Simulation summary

formula	space group	system	theory	remark	result
Y2C electride	R-3m	-	BEEF-vdW	-	DOS near EF (about ±0.2 eV) 0.901 states/eV per atom; mean Fermi speed 2.107 10⁵ m/s
ordered Rb1.5Cs0.5AgBi	No. 6	-	LDA	-	cell volume per atom 36.7 Å³/atom
AuPd3Ti4	No. 6	-	HSE06	doubtful	cell volume per atom 15.9 Å³/atom
Hf5Te4	No. 87	strained +4.5% in shear between [001] and [100]	PBEsol	-	DOS near EF (about ±0.2 eV) 0.528 states/eV per atom; E(ε) − E(0) 8.778 meV per atom; shear stress 2.658 GPa
Au5Al3	Cmmm	-	TM	-	DOS near EF (about ±0.2 eV) 0.224 states/eV per atom
PtSe6SnZr	No. 162	-	r2SCAN+rVV10	-	formation energy -0.80 eV atom⁻¹
Be2Zn3Se2Te3	R3m	-	PBEsol	-	CBM effective mass 0.15 m_e
CdFO2Sb	No. 11	[010] axis strained uniaxially by +2%	r2SCAN+D3(BJ)	-	directional harmonic mean hole mass ⟨1/mh*⟩⁻¹ 0.918 m_e; E(ε) − E(0) 2.062 meV per atom; uniaxial stress σ (positive in tension) 2.156 GPa
barium zinc tungstate	No. 225	-	PBEsol	-	CBM effective mass 1.45 m_e
Rh5Mn	P4/mmm	-	PBEsol	-	K0 274 GPa
Cu3Ir	No. 12	+2% (001) biaxial strain	rVV10	-	DOS near EF (about ±0.2 eV) 0.672 states/eV per atom; mean Fermi speed 3.776 10⁵ m/s
AlPd2Sn	No. 14	[001] axis strained uniaxially by -1.6%	HSE06	-	cell volume per atom 17.2 Å³/atom